Calculations on Bi<sub>2</sub>NbO<sub>6</sub>Sr (R3, no. 146) with DFT-PBEsol yield a formation energy of -2.04 eV/atom.
Calculations on hexagonal sodium carbonate (-1.5% biaxial strain in the (0001) plane) with evGW@r2SCAN yield a calculated smallest direct gap of 7.188 eV.